First-principles data

At the PBE level, stannite Cu2MnSnS4 in I-42m shows a formation energy per atom of -0.4 eV per atom. According to LDA, Ge3Si in R3m (-1.5% biaxial strain in the (0001) plane) (remark: without LO-TO splitting) has a highest Γ-point phonon frequency of 415 cm-1. At the r2SCAN+D3(BJ) level, MoSeTe in P-6m2 shows a C13 of 11.69 GPa, a C33 of 50.40 GPa and a C44 of 18.03 GPa. According to r2SCAN, Tl2FeGaF7 in Imma has a calculated lowest unoccupied minus highest occupied band energy on the Brillouin-zone sampling grid (can exceed the band gap, 0 if smaller than 0.1 eV) of 1.08 eV.